Pt2S3Se [P21/m], sheet, 1 layer | BEEF-vdW | ionization potential: 6.38 eV